First-principles data

compound & symmetry & functional & number of electrons in occupied 4s states per Ge atom & occupied Ge 4s band centre relative to E$_F$ [eV] & number of electrons in occupied 4p states per Ge atom & occupied Ge 4p band centre relative to E$_F$ [eV] & number of electrons in occupied 4s states per As atom & occupied As 4s band centre relative to E$_F$ [eV] \\
\hline
monoclinic GeAsTe$_3$ & P2$_1$/m, monoclinic & r2SCAN+rVV10 & 1.7 & -7.85 & 2.3 & -4.26 & 1.9 & -10.80 \\